Simulation summary

formula, symmetry, system, theory, calculated bandgap [eV]
LaYIn2O6, No. 156, at 9 GPa, AM05, 1.7
ordered Si0.25Ge0.75O2, No. 71, -, PBE, 2.3